Computed values

HISS+SOC gives barium aluminum sulfide (space group P4/nbm) a calculated smallest direct gap of 5.402 eV and a hole mass (harmonic mean over directions) of 0.866 m_e. In experiments on BaAl2S4 (cubic, Pa-3), the band gap is 4.1 eV.
hybrid DFT (HSE06) predicts that InScSe$_{2}$(11$\bar{2}$0) (space group R$\bar{3}$m) (3.9 Å thick film) has an ionization potential of 5.90 eV.
DFT (r2SCAN) predicts that Ti incorporated on the Al sublattice in AlPt$_{3}$ (space group I4/mcm) (1 of 8 replaced) has a lattice constant a of 5.495 Å, a lattice constant c of 7.830 Å, a mean distance from the doped site to its 12 nearest neighbours of 2.754 Å and a change in volume per atom of 0.158 %.
PET-OMat-S (machine-learned potential) predicts that GaZn$_{2}$CaSi (space group I$\bar{4}$m2) has a bulk modulus of 55 GPa.
MACE-MPA-0 (machine-learned potential) gives a neutral Fe vacancy (site 1 of 4) in Co$_{3}$Fe$_{13}$ (space group P4/mmm) (iron-rich, 32 atoms/cell) a formation energy of 2.01 eV.
r2SCAN+D4 gives a neutral Sr vacancy in BiAlSr$_{2}$O$_{6}$ (space group I4/m) (supercell size: 30 atoms) a net spin moment of the cell of 2 μB and a largest spin moment on one atom of 0.177 μB.
DFT (PBEsol) gives GaRhRuZr(110) (space group F$\bar{4}$3m) (8.8 Å thick film) a work function of 4.25 eV.
GAM predicts that GaAu$_{2}$Zr(110) (space group Fm$\bar{3}$m) (9.3 Å thick film) has a density of states within about 0.2 eV of the Fermi level of 0.653 states/eV per atom.
hybrid DFT (HSE06) gives a neutral In antisite on the Hg site (11-fold site) in InHg$_{10}$Ba$_{3}$ (space group C2/m) (supercell size: 28 atoms) a density of states within about 0.4 eV of the Fermi level of 0.406 states/eV per atom.
DFT (LDA) predicts that GaInHf$_{6}$N (space group F$\bar{4}$3m) has a volume of 18.0 Å³/atom.
SevenNet-l3i5 (machine-learned potential) gives TaCaBa$_{2}$O$_{6}$ (space group C2/m) a lowest optical phonon at the zone centre (negative if imaginary) of 51.22 cm⁻¹.
PET-MAD-S 1.6 (machine-learned potential) gives In$_{3}$Ti$_{2}$Hf$_{3}$ (space group P6$_{3}$/mcm) a shear modulus (Hill average) of 37.33 GPa, a Young's modulus (Hill average) of 99.80 GPa, an elastic constant C11 of 165.2 GPa, an elastic constant C12 of 101.8 GPa, an elastic constant C13 of 60.71 GPa and an elastic constant C33 of 150.3 GPa.